F on O's site next to Si on La's site in hexagonal La2O3 in P-3m1 (charge +1, spin 1/2, on the O site with 6 La at a mean 2.73 Å, about C1 symmetry, nucleus: La with 7 O at 2.40 to 2.86 Å, 3.8 Å from the atom with the most spin) was studied in PBEsol on HSE06 geometries (remark: hardly checked against measurements for such a metal; this charge is never the stable one; the cell is far too small for this state; the orbital term is left out, and may be large; the isotropic part lacks core polarization), where its A<sub>iso</sub>(¹³⁹La) equals 35.8 MHz and its anisotropic HF constant b of ¹³⁹La (defined by A∥ = a + 2b) equals 10.3 MHz.